Computed values

According to RPBE, Co diffusion along the Σ13 (431)[-111] symmetric tilt grain boundary in fcc Cu (remark: the same calculation in r2SCAN missed its lab check; may depend on the cell's width) has an activation energy difference relative to bulk diffusion, along the easiest direction of -0.61 eV and a difference between grain-boundary and bulk activation energies plus segregation energy (lowest-barrier direction) of -0.60 eV.
At the RPBE level, Mn diffusion along the coincidence interface of Cu(111) with Ti-terminated TiN(111) (matched at 4:3 surface cells, rotated by 30°, TiN strained by -2.4% and -2.4%) (remark: the same calculation in r2SCAN missed its lab check; an idealized interface) shows an activation energy difference relative to bulk diffusion, along the easiest direction of -0.31 eV and a difference between grain-boundary and bulk activation energies plus segregation energy (lowest-barrier direction) of -0.35 eV.